Computed values

the reaction H2* → 2 H* on Ru(0001) precovered with 1.9 PhEt per nm², 1.59 nm² cell, PhEt: ethylbenzene
functional: RPBE//rev-vdW-DF2
remark: not checked against measurements; an adsorbed state may be short-lived
reaction energy (each species adsorbed separately): -1.02 eV